When cubic Ba₂BiTaO₆ (Fm3̄m, cubic) is calculated with r2SCAN meta-GGA (remark: has imaginary modes), the electronic permittivity is 5.05, the refractive index is 2.25, the birefringence is 0.000, the reflectance below the gap is 0.148, the electronic polarisability is 21.9 Å³ per formula unit and the highest polar longitudinal frequency is 665 cm-1.

When trigonal Ba₃SrGe₂O₈ (P3̄m1, trigonal) is calculated with HSE06 hybrid DFT, the electronic permittivity is 3.25, the refractive index is 1.80, the birefringence is 0.075, the reflectance below the gap is 0.082 and the electronic polarisability is 24.3 Å³ per formula unit.

When orthorhombic BaLaAgTeS₂ (Cmcm, orthorhombic) is calculated with r2SCAN and r2SCAN+rVV10, the electronic permittivity is 5.90, the ionic permittivity is 8.17, the refractive index is 2.43, the birefringence is 0.200, the reflectance below the gap is 0.174 and the electronic polarisability is 26.9 Å³ per formula unit.

When Ag2PdF4 (I4/mmm) is calculated with HSE06 hybrid DFT, the electronic permittivity is 2.93, the refractive index is 1.71, the birefringence is 0.057, the reflectance below the gap is 0.069 and the electronic polarisability is 9.82 Å³ per formula unit.

We ran HSE06 hybrid DFT on orthorhombic BaCu₂SnTe₄ (I222, orthorhombic) and found that its electronic permittivity is 8.22, its refractive index is 2.87, its birefringence is 0.368, its reflectance below the gap is 0.233 and its electronic polarisability is 43.8 Å³ per formula unit.

We ran r2SCAN and r2SCAN+rVV10 on tetragonal KBa₄Sb₃O (I4/mcm, tetragonal) and found that its electronic permittivity is 6.95, its ionic permittivity is 7.77, its refractive index is 2.64, its birefringence is 0.029, its reflectance below the gap is 0.202 and its electronic polarisability is 51.3 Å³ per formula unit.

We ran HSE06 hybrid DFT on tetragonal Cs₂KMnF₆ (I4/mmm, tetragonal) and found that its electronic permittivity is 2.25, its refractive index is 1.50, its birefringence is 0.030, its reflectance below the gap is 0.040 and its electronic polarisability is 12.9 Å³ per formula unit.

When BaCe2O4 (Pnma) is calculated with r2SCAN+U and HSE06, the electronic permittivity is 4.07, the ionic permittivity is 19.5, the refractive index is 2.02, the birefringence is 0.038, the reflectance below the gap is 0.114 and the electronic polarisability is 14.8 Å³ per formula unit.

We ran r2SCAN+U and HSE06 on Co4Nb2O9 (P-3c1) and found that its electronic permittivity is 4.83, its ionic permittivity is 13.3, its refractive index is 2.20, its birefringence is 0.089, its reflectance below the gap is 0.140 and its electronic polarisability is 21.9 Å³ per formula unit.

When CsFe2S3 (Cmcm) is calculated with r2SCAN+rVV10 and HSE06, the electronic permittivity is 5.27, the ionic permittivity is 2.29, the refractive index is 2.30, the birefringence is 0.619, the reflectance below the gap is 0.155 and the electronic polarisability is 20.9 Å³ per formula unit.

We ran r2SCAN meta-GGA on rhombohedral Zr₂FeNiSb₂ (R3m, rhombohedral) and found that its electronic permittivity is 19.0, its ionic permittivity is 9.45, its refractive index is 4.36, its birefringence is 0.010, its reflectance below the gap is 0.393 and its electronic polarisability is 23.1 Å³ per formula unit.

When monoclinic Gd₄B₄O₁₁F₂ (C2/c, monoclinic) is calculated with r2SCAN and HSE06, the electronic permittivity is 3.44, the ionic permittivity is 12.8, the refractive index is 1.86, the birefringence is 0.041, the reflectance below the gap is 0.090 and the electronic polarisability is 23.2 Å³ per formula unit.

We ran r2SCAN meta-GGA on tetragonal CaAu₂F₈ (I422, tetragonal) and found that its electronic permittivity is 2.55, its ionic permittivity is 2.11, its refractive index is 1.60, its birefringence is 0.055, its reflectance below the gap is 0.053 and its electronic polarisability is 13.5 Å³ per formula unit.

We ran r2SCAN meta-GGA on orthorhombic YScS₃ (Pnma, orthorhombic) and found that its electronic permittivity is 7.19, its ionic permittivity is 13.1, its refractive index is 2.68, its birefringence is 0.082, its reflectance below the gap is 0.209 and its electronic polarisability is 17.1 Å³ per formula unit.

When 4H-CdBr₂ is calculated with HSE06 hybrid DFT, the electronic permittivity is 3.78, the refractive index is 1.94, the birefringence is 0.151, the reflectance below the gap is 0.103 and the electronic polarisability is 9.90 Å³ per formula unit. Experiment gives CdBr2 (R-3m) a refractive index of 1.866 (at 589 nm, least principal value).

We ran r2SCAN+U and HSE06 on orthorhombic K₂NaFeO₃ (Cmme, orthorhombic) and found that its electronic permittivity is 3.00, its refractive index is 1.73, its birefringence is 0.048, its reflectance below the gap is 0.072, its electronic polarisability is 10.9 Å³ per formula unit and its highest polar longitudinal frequency is 734 cm-1.

We ran HSE06 hybrid DFT on orthorhombic Y₂MoO₅ (Pnma, orthorhombic) and found that its electronic permittivity is 4.94, its refractive index is 2.22, its birefringence is 0.069, its reflectance below the gap is 0.144 and its electronic polarisability is 12.3 Å³ per formula unit.

When monoclinic K₃La(PO₄)₂ (P2₁/m, monoclinic) is calculated with r2SCAN meta-GGA (remark: has imaginary modes), the electronic permittivity is 2.74, the refractive index is 1.66, the birefringence is 0.045, the reflectance below the gap is 0.061, the electronic polarisability is 17.9 Å³ per formula unit and the highest polar longitudinal frequency is 1123 cm-1.

We ran HSE06 hybrid DFT on monoclinic Nd₄B₄O₁₁F₂ (C2/c, monoclinic) and found that its electronic permittivity is 3.41, its refractive index is 1.85, its birefringence is 0.042, its reflectance below the gap is 0.089 and its electronic polarisability is 24.3 Å³ per formula unit.

We ran HSE06 hybrid DFT on monoclinic La₃ONS₂ (C2/m, monoclinic) and found that its electronic permittivity is 5.28, its refractive index is 2.30, its birefringence is 0.042, its reflectance below the gap is 0.155 and its electronic polarisability is 22.7 Å³ per formula unit.

When orthorhombic ZnGeAsP (I2₁2₁2₁, orthorhombic) is calculated with r2SCAN meta-GGA, the electronic permittivity is 11.8, the ionic permittivity is 1.63, the refractive index is 3.43, the birefringence is 0.052, the reflectance below the gap is 0.301 and the electronic polarisability is 15.8 Å³ per formula unit.

We ran r2SCAN meta-GGA on tetragonal Li₅Pt₂H₉ (I4/mcm, tetragonal) and found that its electronic permittivity is 4.99, its ionic permittivity is 16.5, its refractive index is 2.23, its birefringence is 0.153, its reflectance below the gap is 0.146 and its electronic polarisability is 19.9 Å³ per formula unit.

When triclinic NiVF₆ (P1̄, triclinic) is calculated with r2SCAN+U and HSE06, the electronic permittivity is 2.66, the ionic permittivity is 3.72, the refractive index is 1.63, the birefringence is 0.028, the reflectance below the gap is 0.057 and the electronic polarisability is 8.16 Å³ per formula unit.

When ZnRhF6 (R-3) is calculated with HSE06 hybrid DFT, the electronic permittivity is 2.86, the refractive index is 1.69, the birefringence is 0.035, the reflectance below the gap is 0.066 and the electronic polarisability is 8.94 Å³ per formula unit.

We ran HSE06 hybrid DFT on SrWN3 (P1) and found that its electronic permittivity is 6.58, its refractive index is 2.57, its birefringence is 0.461, its reflectance below the gap is 0.193 and its electronic polarisability is 11.2 Å³ per formula unit.

When CaAu2SnSe4 (I222) is calculated with r2SCAN and r2SCAN+rVV10, the electronic permittivity is 7.21, the ionic permittivity is 5.46, the refractive index is 2.69, the birefringence is 0.438, the reflectance below the gap is 0.209 and the electronic polarisability is 34.9 Å³ per formula unit.

When triclinic Ba₂CuTeO₆ (P1̄, triclinic) is calculated with r2SCAN and HSE06, the electronic permittivity is 3.92, the ionic permittivity is 11.7, the refractive index is 1.98, the birefringence is 0.087, the reflectance below the gap is 0.108 and the electronic polarisability is 16.7 Å³ per formula unit.

When MgCd4Se5 (R3m) is calculated with HSE06 hybrid DFT, the electronic permittivity is 5.64, the refractive index is 2.38, the birefringence is 0.015, the reflectance below the gap is 0.166 and the electronic polarisability is 40.5 Å³ per formula unit.

We ran r2SCAN and r2SCAN+rVV10 on monoclinic HgCd₂Se₃ (Cc, monoclinic) and found that its electronic permittivity is 8.32, its ionic permittivity is 5.56, its refractive index is 2.88, its birefringence is 0.018, its reflectance below the gap is 0.235 and its electronic polarisability is 29.0 Å³ per formula unit.

We ran HSE06 hybrid DFT on orthorhombic Ba₃Pb₂(BO₃)₃Cl (C222₁, orthorhombic) and found that its electronic permittivity is 3.43, its refractive index is 1.85, its birefringence is 0.018, its reflectance below the gap is 0.089 and its electronic polarisability is 32.1 Å³ per formula unit.

When Sr6V9O2S22 (P-1) is calculated with HSE06 hybrid DFT, the electronic permittivity is 10.5, the refractive index is 3.24, the birefringence is 1.692, the reflectance below the gap is 0.279 and the electronic polarisability is 146 Å³ per formula unit.

We ran HSE06 hybrid DFT on CsBrO3 (R3m) and found that its electronic permittivity is 2.64, its refractive index is 1.62, its birefringence is 0.119, its reflectance below the gap is 0.057 and its electronic polarisability is 8.50 Å³ per formula unit. As measured, it has a refractive index of 1.601 (hexagonal, at 589 nm, along c).